bare Al(111), ordered monolayer of the sulfonic acid C10H5F17O3S (R-SO3H → RSO3* + ½ H2, R = 1H,1H,2H,2H-perfluorodecyl), 2.9 molecules per nm², 1 per cell by BEEF-vdW on rev-vdW-DF2 geometries (remark: not checked against measurements) -> work function of the unfunctionalized surface 4.26 eV